First-principles data

Formula & System & Theory & Remark & Transition-state energy relative to that on the clean surface, both referenced to the gas phase [eV] \\
\hline
reaction Rh(CH2CHCHCH2)(Cp)* + O* → Rh(CH2CHCCH2)(Cp)* + OH* on Rh(111) precovered with 10.2 O per nm² & 1.57 nm² cell & rev-vdW-DF2 & this method missed its lab check on clean surfaces' barriers; the barrier may be too high, as the path starts above the reactants' lowest state; the clean surface was searched harder than the layer; the clean surface's cell may differ in width; it binds differently on the clean surface & 2.50 \\
the reaction HCOOH* → COOH* + H* on Mo(321) precovered with 10.8 F per nm² & 1.11 nm² cell & RPBE//rev-vdW-DF2 & - & 1.74 \\